monoclinic Sc4Se3STe2 (space group Cm, No. 8) / DFT-LDA (remark: doubtful: the gap is so narrow that the bands may be inverted) / harmonic average of the effective mass of holes over crystal directions: 0.409 m_0
tetragonal intermetallic RuPt4Pd3 (space group I4/mmm, No. 139) / r²SCAN+SOC / D(E) averaged from about 0.2 eV below to about 0.2 eV above E_F: 1.410 states/eV per atom
tetragonal intermetallic TiTa5Pt2 (space group P-4m2, No. 115), neutral vacancy on the Pt sublattice, calculated in a cell of 32 atoms / r2SCAN meta-GGA / mean radial displacement of the defect's first coordination shell (positive outward): -0.026 Å / maximum host-atom displacement Δr_max: 0.064 Å
IrRhNi2 (space group I-4m2), (100) surface, 5.4 Å film / r2SCAN meta-GGA / γ_surf: 2.8 J m-2
rhombohedral scandium titanium vanadium oxide Sc2TiVO6 (space group R3, No. 146) / HSE06 hybrid DFT (remark: not the ground state) / calculated largest spacing between adjacent energy levels near the Fermi level: 1.615 eV / calculated E_gap (HOMO-LUMO): 1.615 eV / largest on-site spin moment: 2.223 Bohr magnetons
rhombohedral BaLaNO (space group R3m, No. 160), (11-20) facet, 7.5-Å-thick slab / HISS / electron affinity χ: 0.9 eV
monoclinic tantalum cobalt silicide Ta2CoSi2 (space group C2/m, No. 12) / GGA-PBEsol / bulk modulus K: 235 GPa
trigonal TaTi5C4Si2 (space group P-3m1, No. 164) / r2SCAN meta-GGA / cell length a: 3.080 Å / length of lattice vector c: 17.76 Å
monoclinic In3Al2AsSb4 (space group C2, No. 5) / mTASK / calculated largest spacing between adjacent energy levels near the Fermi level: 1.371 eV / calculated E_gap (HOMO-LUMO): 1.371 eV
Ba3Au (space group R-3m), (11-20) surface, 11.5 Å film / r²SCAN+D4+SOC / work function: 2.4 eV
Ti4CoGe3 (space group I4/mcm), (101) surface, 11.0 Å film / HISS (remark: doubtful: it includes the strain energy of another functional's geometry) / γ_surf: 2.0 J m-2
Ti2MoAu (space group Fm-3m), (110) surface, 8.9 Å film / HISS / D(E) averaged from about 0.2 eV below to about 0.2 eV above E_F: 0.471 states/eV per atom
MgS2 (space group R-3m), (11-20) surface, 7.9 Å film / GGA-PBEsol / electron affinity χ: 4.0 eV
Y2CBr2 (space group R-3m) / rVV10 / CBM effective mass: 0.52 m_0
SrGeF, (11-20) film, about 8 Å thick (on the ordered crystal's own axes) / BLYP / IP: 2.7 eV
rhombohedral intermetallic Co2Pd3Ni2 (space group R3m, No. 160), (11-20) facet, 6.5-Å-thick slab / GGA-PBEsol / magnetic moment: 0.9 μ_B/atom
HfGe5N8 (space group R-3m), neutral N vacancy (next to 3 Ge and 1 Hf), 28-atom cell, from the pure elements / HSE06 hybrid DFT (remark: doubtful: it includes the strain energy of another functional's geometry) / formation energy E_f: 2.0 eV
triclinic intermetallic Sr3Ag3Zn7Ga (space group P-1, No. 2), intermediate pair / r2SCAN meta-GGA / shortest Ga···Ga pair distance d_min: 3.790 Å
monoclinic cesium tin antimonide Cs2SnSb2 (space group C2/c, No. 15), substitutional Se on the Sb site, 1-in-12 replacement / HSE06 hybrid DFT / calculated largest spacing between adjacent energy levels near the Fermi level: 0.576 eV / calculated E_gap (HOMO-LUMO): 0.576 eV / total magnetic moment per cell: 1 Bohr magnetons / largest on-site spin moment: 0.149 Bohr magnetons
Mg4Pt2InAl (space group P-6m2), (11-20) surface, 4.5 Å film / GGA-PBEsol / γ_surf: 1.0 J m-2
tetragonal intermetallic IrCo14Ni (space group P4/mmm, No. 123), neutral vacancy on the Co sublattice (site 1 of 5), calculated in a cell of 32 atoms / GGA-PBEsol / D(E) averaged from about 0.4 eV below to about 0.4 eV above E_F: 1.238 states/eV per atom / spin polarisation in the vicinity of the Fermi level: -50.67 % / total magnetic moment per cell: 46.25 Bohr magnetons / largest on-site spin moment: 1.716 Bohr magnetons
hexagonal niobium zinc aluminum carbide Nb4ZnAlC2 (space group P-6m2, No. 187), substitutional N on the C site, 1-in-8 replacement / SevenNet-0 (machine-learned potential) / substitution energy E_sub: -1.0 eV
monoclinic intermetallic Ba3Sc2Bi4 (space group C2/m, No. 12), neutral vacancy on the Ba sublattice (3-fold site), relative to the pure elements, supercell of 27 atoms / N12 (remark: doubtful: it includes the strain energy of another functional's geometry) / formation energy E_f: 3.1 eV
hexagonal Tl3OAt (space group P6_3/mmc, No. 194), neutral interstitial H atom, relative to the pure elements, supercell of 30 atoms / GGA-PBEsol / formation energy E_f: 1.8 eV
hexagonal magnesium copper aluminum germanide Mg3CuAl3Ge2 (space group P-62m, No. 189) / r2SCAN meta-GGA / ΔH_f: -0.2 eV per atom
tetragonal intermetallic MgYSc4 (space group P4/mmm, No. 123), (101) facet, 9.6-Å-thick slab / HSE03 / work function: 3.1 eV
Mg4AuSn (space group R-3m), neutral O interstitial, 24-atom cell / HSE06 hybrid DFT / D(E) averaged from about 0.4 eV below to about 0.4 eV above E_F: 0.326 states/eV per atom
monoclinic zirconium titanium selenide ZrTiSe4 (space group C2/m, No. 12), 2D form, thickness of 2 layers / r2SCAN meta-GGA / electron affinity χ: 5.5 eV
trigonal In3AlAs2Sb2 (space group P3m1, No. 156), (11-20) facet, 10.9-Å-thick slab / DFT-LDA (remark: doubtful: it includes the strain energy of another functional's geometry) / γ_surf: 0.4 J m-2
rhombohedral calcium hafnium niobium nitride Ca4HfNb3N8 (space group R-3m, No. 166), neutral interstitial C atom, relative to the pure elements, supercell of 32 atoms / PET-OMat-S (machine-learned potential) / formation energy E_f: 3.9 eV
trigonal CsNaPH (space group P3m1, No. 156), (11-20) facet, 10.2-Å-thick slab / r²SCAN+D3(BJ) / γ_surf: 0.4 J m-2
WO3 (space group P-421m), Au substituting for W, 25% Au / GGA-PBEsol (remark: doubtful: the moment doesn't fit the electron count, so bands are partly filled on this k-mesh) / total magnetic moment per cell: 0.675 Bohr magnetons / largest on-site spin moment: 0.199 Bohr magnetons